crystal; space group; case; measured; method; remark; result
hexagonal YGaO₃; P6₃cm; -; -; DFT-HSE06; -; calculated least direct gap 4.76 eV
monoclinic titanium trisulphide (TiS₃); P2₁/m; -; band gap 1.3 eV; DFT-HSE06; -; calculated least direct gap 1.12 eV
β-trigermanium tetranitride; -; -; -; DFT-HSE06; -; "lattice thermal conductivity in its best direction at 300 K by the Boltzmann equation in HSE06 112.06 W/(m K); rise in the lattice thermal conductivity in HSE06 at 300 K with one isotope of each element 16.7 %"
rhombohedral holmium chromium oxide Ho₃CrO₆(213̄1) surface; R3̄; -; -; DFT-r2SCAN; 4f levels left out; ionization energy 4.41 eV
monoclinic Sc₅GeS₅; C2/m; -; -; DFT-r2SCAN; -; energy of formation -1.98 eV/atom
CaCo2O4; Pnma; temperature: 300; -; DFT-PBEsol; -; "lattice thermal conductivity in its best direction at 300 K by the Boltzmann equation in PBEsol 39.34 W/(m K); mean lattice thermal conductivity with one isotope of each element at 300 K by the Boltzmann equation in PBEsol 23.31 W/(m K); share of the heat-carrying phonons' scattering that is by four-phonon collisions at 300 K by the Boltzmann equation in PBEsol 4.5 %; free path beyond which half of the heat is carried at 300 K by the Boltzmann equation in PBEsol 46.9 nm; lattice thermal conductivity along a at 300 K by the Boltzmann equation in PBEsol 14.51 W/(m K); lattice thermal conductivity along b at 300 K by the Boltzmann equation in PBEsol 39.34 W/(m K)"
MgHfN2; I41/amd; temperature: 300; -; DFT-HSE06; -; "lattice thermal conductivity in its best direction at 300 K by the Boltzmann equation in HSE06 16.06 W/(m K); mean lattice thermal conductivity with one isotope of each element at 300 K by the Boltzmann equation in HSE06 15.60 W/(m K); share of the heat-carrying phonons' scattering that is by four-phonon collisions at 300 K by the Boltzmann equation in HSE06 10.5 %; free path beyond which half of the heat is carried at 300 K by the Boltzmann equation in HSE06 238.1 nm; lattice thermal conductivity along a at 300 K by the Boltzmann equation in HSE06 16.06 W/(m K); lattice thermal conductivity along b at 300 K by the Boltzmann equation in HSE06 16.06 W/(m K)"
orthorhombic zirconium titanium antimonide ZrTi₂Sb(010) surface; Cmcm; -; -; DFT-r2SCAN; -; work function 2.94 eV
Y2MnFeO6; P21/c; temperature: 300, grain: 50; -; Boltzmann equation in r2SCAN+U; without scattering by spins; "mean lattice thermal conductivity at 300 K by the Boltzmann equation in r2SCAN+U 5.84 W/(m K); lattice thermal conductivity in its worst direction at 300 K by the Boltzmann equation in r2SCAN+U 5.49 W/(m K); ratio of the best direction's lattice thermal conductivity to the worst's at 300 K by the Boltzmann equation in r2SCAN+U 1.11; mean lattice thermal conductivity in r2SCAN+U at 300 K in grains of 50 nm 3.5 W/(m K)"
monoclinic Cu₂ZnSiTe₂S₂; C2; -; -; an optimally tuned hybrid (PBE-based, with a spin-orbit correction); -; calculated excess of the least direct gap over the band gap, by the optimally tuned hybrid 0.00 eV
tetragonal silver magnesium gallium telluride AgMg₂GaTe₄; I4̄; -; -; DFT-r2SCAN; -; net moment 0.00 μB/atom
trigonal tin sesquiselenide (Sn₂Se₃); P3̄m1; -; -; DFT-r2SCAN; -; "logarithmic mean energy of the phonons that couple in r2SCAN 8.2 meV; London penetration depth without defects in r2SCAN 101 nm; coherence length without defects in r2SCAN 133 nm; spread of the superconducting gap over the Fermi surface in r2SCAN 59 %; product of λ and the phonons' mean square energy in r2SCAN 81 meV²"
Al2VO5; Cmcm; start: HSE06; -; spin-polarised G0W0@HSE06 (with r2SCAN+U's spin-orbit coupling added); -; "band gap by G0W0 from HSE06 with spin-orbit coupling 2.86 eV; splitting of the conduction edge between the spins by G0W0 from HSE06 with spin-orbit coupling 0.67 eV; margin from the conduction edge up to the lowest empty d level by G0W0 from HSE06 with spin-orbit coupling 0.00 eV"
monoclinic Cd₂Si₂AsP₃; C2; -; -; DFT-r2SCAN; -; "electron mass in the lightest direction 0.30 mₑ; electron mass in the heaviest direction 0.64 mₑ; electrons' distance to the next band at their edge 0.56 eV; electrons' least distance to the next band, among the states near their edge 0.56 eV; distance from the electrons' edge to the other spin's 0.00 eV; hole mass in the lightest direction 0.22 mₑ"
orthorhombic strontium pyroniobate (Sr₂Nb₂O₇); Cmc2₁; -; -; DFT-HSE06; -; net moment 0.00 μB/atom
orthorhombic magnesium germanium nitride (MgGeN₂); Pna2₁; temperature: 300; -; Boltzmann equation in PET-MAD, on a structure that the potential relaxed and DFT didn't; -; "share of the lattice thermal conductivity that is tunnelling between modes at 300 K by the Boltzmann equation in a learned potential 0.38 %; share of the heat-carrying phonons' scattering that is by four-phonon collisions at 300 K by the Boltzmann equation in a learned potential 1.7 %; free path beyond which half of the heat is carried at 300 K by the Boltzmann equation in a learned potential 263.9 nm; lattice thermal conductivity along a at 300 K by the Boltzmann equation in a learned potential 61.13 W/(m K); lattice thermal conductivity along b at 300 K by the Boltzmann equation in a learned potential 59.90 W/(m K); lattice thermal conductivity along c at 300 K by the Boltzmann equation in a learned potential 67.65 W/(m K)"